Task: estimate the r²SCAN+rVV10 result for OH adsorbed on Si(100)-(2×1), with one OH and one H on each dimer, and every OH on the same side of the row (coverage 0.85 per nm², reacted: its O on 2 Si, inserted into a surface bond, and in the surface 1 Si-Si bond opened) (remark: not checked against measurements; electrons probably enter the slab's conduction band, so it's sensitive to the cell and method; other products may be lower).
Answer: adsorption energy of the reacted state relative to the gas-phase molecule (negative if exothermic) -2.83 eV

Q: What does r²SCAN+rVV10 give for SiHMe3 adsorbed on bare monoclinic ZrO2(-111) (coverage 0.75 per nm², reacted: split into SiC3H9 (on O) and H (on Zr), 1 Si-H bond opened) (remark: not checked against measurements; other products may be lower)?
A: The adsorption energy of the reacted state relative to the gas-phase molecule (negative if exothermic) is -1.43 eV.

Q: What does RPBE-D3//r²SCAN+rVV10 give for acetic acid adsorbed on hydroxylated monoclinic HfO2(-111), with 2.3 terminal OH and 2.3 bridging OH per nm² (coverage 0.76 per nm², reacted: split into C2H3O2 (on Hf) and H (on O), 1 O-H bond opened) (remark: not checked against measurements; other products may be lower)?
A: The adsorption energy of the reacted state relative to the gas-phase molecule (negative if exothermic) is -1.94 eV.

Q: What does HSE06-D3//r²SCAN+rVV10 give for NH3 on OCH3-functionalized α-cristobalite SiO2(101) (4.9 OCH3 per nm²) (coverage 0.61 per nm², reacted: split into CH5N (with CH3 from the surface, unbound) and H (on O), 1 N-H bond opened) (remark: not checked against measurements; other products may be lower)?
A: The adsorption energy of the reacted state relative to the gas-phase molecule (negative if exothermic) is -0.87 eV.

Task: estimate the rev-vdW-DF2//r²SCAN+rVV10 result for the CF2 adsorbate on an a-Si2N2O slab (areal densities in nm⁻²: NH2 = 1.7, OH = 3.4, NH = 3.4) (coverage 0.85 per nm², reacted: its C on 1 N and 1 Si, inserted into a surface bond, and in the surface 1 Si-N bond opened) (remark: not checked against measurements; one small patch, and a learned potential made the glass; the surface is metastable, as it has a lower form; other products may be lower).
Answer: adsorption energy of the reacted state relative to the gas-phase molecule (negative if exothermic) -2.22 eV

Q: What does HSE06-D3//r²SCAN+rVV10 give for the ClF3/α-Al2O3(0001) adsorption system, bare surface (coverage 0.73 per nm², reacted: split into F2Cl (on Al) and F (on Al), 1 Cl-F bond opened) (remark: not checked against measurements; other products may be lower)?
A: The adsorption energy of the reacted state relative to the gas-phase molecule (negative if exothermic) is -3.79 eV.

Task: estimate the r²SCAN+rVV10 result for SiI4/anatase-TiO2(101), clean surface (coverage 0.86 per nm², reacted: split into SiI3 (on O and Ti) and I (on Ti), 1 I-Si bond opened) (remark: not checked against measurements; other products may be lower).
Answer: adsorption energy of the reacted state relative to the gas-phase molecule (negative if exothermic) -1.87 eV